Simulation summary

Task: estimate the PBE0-D3(BJ) on r²SCAN+rVV10 geometries result for the reaction Si-O + NH3 → Si-NH2 + H-O of one molecule with one Si-O bond in amorphous La2Si2O7 (at one 1.64 Å bond picked for a low product, with the attacked Si bonded to 4 O, and the leaving O to 1 Si and 2 La at angles of 86° and 165° to the bond) (remark: barely checked against measurements; a learned potential made the glass; other bonds change too; probably about 0.2 eV too low, to judge by coupled cluster on molecules; the search is unsure in glasses with a metal; includes the molecule's move from another atom, where it may react more easily).
Answer: barrier to reaction from the molecule's energetically most favourable state beside the bond 2.88 eV

Q: What does r2SCAN give for Cr diffusion by exchange with a vacancy in hexagonal Re (space group P6₃/mmc, no. 194) (Re-site substitutional–vacancy pair, vacancy also on the Re site) (remark: this method missed its lab check on differences between solutes)?
A: The Q with thermal equilibrium vacancies is 4.72 eV and the activation energy for diffusion with a frozen-in vacancy concentration is 1.47 eV.

Q: What does r²SCAN+rVV10 give for the band of the O-H stretch of hydrogen-bonded OH bonded to two Al (the lower in wavenumber of 2 such; one mode per cell) at the reacting site after the step O-H* + O-HfCl3* → (O)2HfCl2* + HCl (earlier: HfCl4 binds at O-H and loses Cl as HCl) on hydroxyl-terminated α-Al₂O₃(0001) (15.3 μ-OH/nm²) (A_cell = 1.4 nm²) (remark: such values missed their lab check in r2SCAN+rVV10; the product may have lower forms)?
A: The vibrational frequency in the harmonic approximation is 3608 1/cm and the harmonic frequency with H replaced by D is 2628 1/cm.

Task: estimate the r2SCAN result for rhombohedral LiTaO₃ (space group R3c, no. 161) (LiNbO₃ prototype, isotropic in-plane tensile strain in (112̄0), out-of-plane dimension relaxed).
Answer: average in-plane true stress at 0.8% biaxial strain 2.41 GPa, average in-plane true stress at 2% biaxial strain 5.65 GPa, average in-plane true stress at 4% biaxial strain 10.1 GPa and average in-plane true stress at 6% biaxial strain 13.0 GPa